Computed values

Li₂KPS₄ [I-42m] | r²SCAN | average QTAIM atomic volume of K: 19.6 Å^3 | average QTAIM atomic volume of Li: 4.1 Å^3 | average QTAIM atomic volume of P: 10.2 Å^3 | average QTAIM atomic volume of S: 33.4 Å^3